First-principles data

indium monophosphide, +2.4% [110]/[001] shear strain by DFT-HSE06 → theoretical smallest direct gap 1.307 eV; vs lab value: unstrained InP (F-43m): band gap = 1.35 eV (300 K)
rhombohedral In₂BAlAs₄ [#160] by DFT-HSE06 → volume 23.3 Å³ per atom
MnNiPdSe6 [P312] by PBEsol+SOC (remark: not the ground state) → magnetic moment 0.31 μB per atom
Mg4PdAg2 [R-3m] by DFT-PBEsol (remark: without LO-TO splitting) → highest zone-center phonon 266 cm⁻¹